{"formula": "4H-SiC", "sg": "P63mc", "case": "P on C's site next to Ti on Si's site, 4H polytype, charge 0, spin 1/2, on the quasi-cubic site of C and the quasi-cubic site of Si, about Cs symmetry, nucleus: C with 3 Si at 1.83 to 1.84 Å and 1 Ti at 2.04 Å, 2.04 Å from the atom with the most spin, mean of 2 alike", "xc": "r2SCAN on HSE06 geometries", "remark": "not fully relaxed; in a test radical the isotropic part was over 25% off the all-electron value", "isotropic ¹³C hyperfine coupling a [MHz]": -4.27, "axial ¹³C hyperfine coupling b (A∥ = a + 2b) [MHz]": 2.47}